Calculated properties

Q: What does GGA-PBEsol give for orthorhombic nickel monosilicide (Pmmn, orthorhombic)?
A: The formation energy is -0.5 eV atom⁻¹.
When NiSi (Pnma) is measured, the formation enthalpy is -20.6 kcal/mol, or -0.447 eV/atom (298 K).

Q: What does GGA-PBEsol give for Mn3Fe3Ge2 (P-6m2) (-1.5% uniaxial strain along [0001])?
A: The electronic density of states near the Fermi level (within about 0.2 eV) is 0.843 states/eV per atom, the near-E_F spin polarization is 13.35 %, the largest atomic spin magnetic moment is 1.720 Bohr magnetons, the total energy per atom referenced to zero strain is 2.772 meV per atom and the applied uniaxial stress (σ > 0 for tension) is -5.263 GPa.

Task: estimate the PET-OMat-S (machine-learned potential) result for trigonal InBSbAs (P3m1, trigonal) (remark: without LO-TO splitting).
Answer: top zone-centre optical mode 653 cm⁻¹

Task: estimate the optB88-vdW result for CsCl-type NbRu (remark: doubtful: the cell is unstable against strain in DFT).
Answer: elastic stiffness constant C11 145.4 GPa, elastic stiffness constant C12 283.1 GPa and elastic stiffness constant C44 64.96 GPa